Simulation summary

Within DFT (r2SCAN), orthorhombic AgLa6Sb5 (Cmcm) is found to have a mean atomic volume of 34.6 A^3/atom.
CsTa18Nb4S4 (P4/mmm) was studied in DFT (r2SCAN), where its mean atomic volume equals 19.6 A^3/atom.